Simulation summary

Task: estimate the RPBE result for Ru diffusion along the Σ9 (221)[1-10] symmetric tilt grain boundary in fcc Rh (remark: the same calculation in r2SCAN missed its lab check).
Answer: sum of migration energy along [1-10] and any defect formation energy 2.26 eV and sum of migration energy along [11-4] and any defect formation energy 2.27 eV

Q: What does RPBE give for Ti diffusion along the (11-23)[1-100] symmetric tilt grain boundary in hcp Ru (remark: the same calculation in r2SCAN missed its lab check)?
A: The sum of migration energy along [1-100] and any defect formation energy is 2.46 eV.

Task: estimate the PBEsol result for hydrogen diffusion in bulk face-centered cubic iridium (remark: the same calculation in r2SCAN missed its lab check).
Answer: total activation energy for diffusion 0.43 eV

Task: estimate the RPBE result for Pt diffusion in bulk Cu (remark: the same calculation in r2SCAN missed its lab check).
Answer: total activation energy for diffusion 2.05 eV

Q: What does PBEsol give for nitrogen migration along a Σ5 [001](210) symmetric tilt grain boundary of bcc-Mo (remark: the same calculation in r2SCAN missed its lab check; may depend on the cell's width)?
A: The sum of migration energy along [001] and any defect formation energy is 0.98 eV, the minimum activation energy over directions, referenced to bulk diffusion is 0.19 eV and the difference between grain-boundary and bulk activation energies plus segregation energy (lowest-barrier direction) is -2.03 eV.